Computed values

HfInSeS (space group R3m) by r2SCAN+SOC → electronic DOS in a window of about ±0.2 eV centered on the Fermi energy 0.407 states/eV per atom, average Fermi velocity 5.395 10⁵ m/s
MoZrSe₃Te (space group P3m1), shear strain of +4.5% between the [1-100] and [0001] directions by HSE06 hybrid DFT → calculated E_gap 0.00 eV
InYAl (space group P63/mmc) by GGA-PBEsol → formation energy per atom -0.49 eV per atom
AuAg4In3 (space group P-6m2) by HSE06 hybrid DFT → formation energy per atom 0.04 eV per atom
α-tin(II) sulfide (space group Pnma), ε_biax = -2.4% in the (010) plane by r2SCAN meta-GGA → strain energy Es 3.851 meV atom⁻¹, mean in-plane stress σ∥ (positive = tensile) -1.060 GPa
Au5Tl (space group Cmmm) by r2SCAN meta-GGA → calculated E_gap 0.00 eV
CuHg2GaTeS3 (space group Cm) by r2SCAN meta-GGA → average nearest-neighbor distance around Te (CN = 4) 2.685 Å, average nearest-neighbor distance around S (CN = 4) 2.459 Å
InAg₂Lu (space group Fm-3m) by GGA-PBEsol → formation energy per atom -0.36 eV per atom
Zn₂HgCd₃Te₆ (space group P3m1) by HSE06 hybrid DFT → wavenumber of the lowest-lying optical phonon at the Brillouin zone centre (negative if imaginary) 18.91 cm-1
AlGaIn₂P₄ (space group Pmm2), using the In₂GaAlAs₄ cell parameters by ωB97X → calculated minimum direct energy gap 5.606 eV
AgCuCa₁₀ (space group I4/mmm), ε_biax = -2.4% in the (110) plane by DFT-LDA → electronic DOS in a window of about ±0.4 eV centered on the Fermi energy 1.009 states/eV per atom, strain energy Es 5.628 meV atom⁻¹, mean in-plane stress σ∥ (positive = tensile) -1.282 GPa
InGa2AlAs4 (space group Amm2) by GGA-PBEsol → highest Gamma-point phonon wavenumber of the calculated cell 348.4 cm-1, ΔE_mix vs. Amm2 In₃AlAs₄ and Amm2 Ga₃AlAs₄ 14.99 meV atom⁻¹
ScYSb (space group P4/nmm) by vdW-DF-cx → volume 24.9 Å^3/atom
Al₃AsSb₂ (space group P3m1), ε_biax = -2.4% in the (0001) plane by r2SCAN meta-GGA → εzz (z normal to the (0001) plane) 1.246 %
MoSi₂C₃ (space group I-4m2) by HSE06 hybrid DFT → electronic DOS in a window of about ±0.2 eV centered on the Fermi energy 0.348 states/eV per atom
Rb2NaInI4 (space group P2/m), -1.5% biaxial strain in the (100) plane by r2SCAN meta-GGA → volume 43.9 Å^3/atom
Ba₄C₃F (space group Pm-3m) by SevenNet-0 (machine-learned potential) → wavenumber of the lowest-lying optical phonon at the Brillouin zone centre (negative if imaginary) 60.53 cm-1
Sc4Co (space group I4/m), +1% biaxial strain in the (100) plane, other dimensions held by MACE-MPA-0 (machine-learned potential) → strain energy Es 1.647 meV atom⁻¹, mean in-plane stress σ∥ (positive = tensile) 1.236 GPa
calcium peroxide (CaO₂) (space group Immm), ε_biax = -1.5% in the (100) plane by HSE06+BSE → ground-state direct-exciton binding energy 2.138 eV
Ag2Au2Al (space group C2/m) by HISS (remark: doubtful: the cell and its end members may not have kept one structure) → ΔE_mix vs. I4/m Au₄Al and I4/m Ag₄Al -46.34 meV atom⁻¹
CuScW2O8 (space group C2/c) by SCAN0 → calculated E_gap 3.01 eV
ZnBe₃SeTe₃ (space group Pm), ε_biax = +2% in the (100) plane by r2SCAN meta-GGA → volume 23.4 Å^3/atom
Ba2InPO6 (space group Fm-3m) by GGA-PBEsol → wavenumber of the lowest-lying optical phonon at the Brillouin zone centre (negative if imaginary) 139.0 cm-1
Al₃BP₄ (space group Pmm2) by HSE06 hybrid DFT → calculated minimum direct energy gap 1.653 eV